Crystal; Method; Specific grain boundary resistance [fΩ m²]
Σ19(331) iridium grain boundary containing an interstitial oxygen impurity at site 1; LDA (CP2K, on a learned potential's structure); 0.746
Σ19(331) copper grain boundary containing an interstitial sulfur impurity at site 1; LDA (SIESTA, on a learned potential's structure, basis: double-ζ polarised, mesh ang: 28, reach ang: 12, transmission mesh ang: 130); 0.865
Σ17(223) grain boundary in Cu with S in hole 1 and C in hole 3 and its roomy atom taken out and S for its tight atom; r²SCAN (our DFT code, on a learned potential's structure); 1.251
a Σ13(510) grain boundary in Cu; LDA (CP2K, unrelaxed, basis: double-ζ polarised, grid ry: 600, mesh ang: 44, reach ang: 12, transmission mesh ang: 200); 0.111